Calculations on Ba2Bi5As (Cm) with HSE (remark: doubtful: it includes the strain energy of another functional's geometry) yield an excess enthalpy over a mechanical mixture of C2/m BaAs₃ and C2/m BaBi₃ of 35.35 meV per atom.